DFT results

| Crystal | Space group | System | Theory | Remark | Result |
|---|---|---|---|---|---|
| rhombohedral graphite (C) | R-3m | S substituting for C, 1 in 50 | r2SCAN+rVV10 | - | lattice constant a 2.467 Å; length of lattice vector c 10.27 Å; doped-site bond distance d_avg, averaged over the 3 nearest neighbours 1.717 Å |
| Ca3La3Sn4 | Amm2 | Zr substituting for La (site 1 of 2), 1 in 9 | PET-OMAD-S (machine-learned potential) | - | energy of substitution 1.15 eV |
| CuAu-ordered copper aluminum disulfide | - | Zn substituting for Cu (ZnCu), 1 in every 16 substituted | SevenNet-l3i5 (machine-learned potential) | - | energy of substitution -0.27 eV |
| MoPtPdNi | P4mm | neutral Pt-on-Ni antisite defect (PtNi), 32-atom cell, chemical potentials of the pure elements | DFT-r2SCAN | - | E_f -0.42 eV |
| Cs2Pd2CoS4 | Fmmm | neutral Cs-site vacancy (VCs), 36-atom cell, chemical potentials of the pure elements | PET-OMat-S (machine-learned potential) | - | E_f 2.09 eV |
| K2LaO6I | Fm-3m | - | SevenNet-0 (machine-learned potential) | - | formation energy per atom -1.76 eV atom⁻¹ |
| La2Rh3Ge | P63/mmc | (10-10) surface, 4.9 Å film | DFT-r2SCAN | - | computed band gap E_g 0.00 eV |
| Na4H4ClF7 | Cm | - | DFT-r2SCAN | doubtful | m_h* (harmonic average over directions) 5.538 m_e |